First-principles data

formula, system, method, remark, calculated mean energy of the second-lowest majority-spin Te p level in the gap (above the valence band edge) [eV], calculated bottom of the second-lowest majority-spin Te p level in the gap (above the valence band edge) [eV], calculated top of the second-lowest majority-spin Te p level in the gap (above the valence band edge) [eV], filling of the second-lowest majority-spin Te p level in the gap [%], share on Te of the second-lowest majority-spin Te p level in the gap [%]
AlN (P63mc) with Te on 6.25% of the N sites (3.0×10²¹ cm⁻³), "periodic array of neutral dopants, at the undoped r2SCAN lattice, no spin-orbit coupling", HSE06 on r2SCAN geometries, not checked against measurements; the structure may be peculiar to so small a cell, 1.00, 0.990, 1.01, 100, 49